Computed values

Formula; Space group; Case; Theory; Result
VGeO4; I41md, tetragonal; -; r2SCAN; "directional harmonic mean hole mass ⟨1/m_h*⟩⁻¹ 3.920 m0; highest spin moment of any atom 1.023 μB"
TiPt5; Cmmm, orthorhombic; (100)-oriented surface, d_slab = 9.7 Å; r2SCAN; WF 5.16 eV